tetragonal Sr2Pd3AgGa4 (P-4m2) by r²SCAN => bulk modulus 82 GPa